Simulation summary

transition-state theory on r2SCAN+rVV10 predicts that the reaction O-H* + WCl5 → O-WCl4* + HCl at a full inhibitor layer of acetic acid (bound by AcOH + OH* → C2H3O2* + H2O; 3.4 per nm²) on OH-terminated amorphous SiO2 (4.1 OH nm⁻²) (in-plane cell area 1.45 nm², pressure of the gas 10 Pa) (remark: not checked against measurements; one patch of a glass that a learned potential made; the slab has a lower form; with estimated vibrations) has a log₁₀ of the Arrhenius prefactor for the surface reaction starting from the adsorbed state, in s⁻¹, at 400 °C of 13.2 and a log10(k/s⁻¹) from the adsorbed state at 400 °C of -6.6.